Formula	Space group	Case	Theory	Result
Ti₄Ru₅Si(101)	P4/mmm	film thickness 11.9 Å	hybrid DFT (HSE06)	DOS near EF (about ±0.2 eV) 0.172 states/eV per atom
IrPtSi(110)	F-43m	film thickness 9.9 Å	DFT-PBEsol	DOS near EF (about ±0.2 eV) 0.444 states/eV per atom
Y2ScZr3N6	C2/m	(010) surface, 9.8 Å film	DFT (r2SCAN)	DOS near EF (about ±0.2 eV) 0.451 states/eV per atom
ZrInTe	I4/mmm	-	hybrid DFT (HSE06)	DOS near EF (about ±0.2 eV) 0.383 states/eV per atom
Y4Ir2Pd	R-3m	(0001) surface, 15.6 Å film	rMS-RPBEl	DOS near EF (about ±0.2 eV) 0.573 states/eV per atom
Hf2Rh6C	Fm-3m	-	hybrid DFT (HSE06)	DOS near EF (about ±0.2 eV) 0.531 states/eV per atom
Sc₂ZrNiAu₂Al₃(010)	Amm2	film thickness 18.7 Å	r²SCAN+rVV10	DOS near EF (about ±0.2 eV) 0.571 states/eV per atom
Zr₄VCN₄(110)	I4mm	film thickness 4.5 Å	hybrid DFT (HSE06)	DOS near EF (about ±0.2 eV) 0.243 states/eV per atom; spin polarization P close to the Fermi level -23.02 %; largest single-site spin moment (m_max) 1.931 μ_B
BaMg₂Au	Cmcm	-	hybrid DFT (HSE06)	DOS near EF (about ±0.2 eV) 0.475 states/eV per atom
MnCo₄	I4/m	-	DFT (r2SCAN)	DOS near EF (about ±0.2 eV) 0.673 states/eV per atom; spin polarization P close to the Fermi level -57.74 %; largest single-site spin moment (m_max) 3.490 μ_B
Zr₄Ru(110)	I4/m	film thickness 11.0 Å	r²SCAN+SOC	DOS near EF (about ±0.2 eV) 0.974 states/eV per atom
Hf₂CSn(11-20)	R3m	film thickness 8.2 Å	DFT (r2SCAN)	DOS near EF (about ±0.2 eV) 0.443 states/eV per atom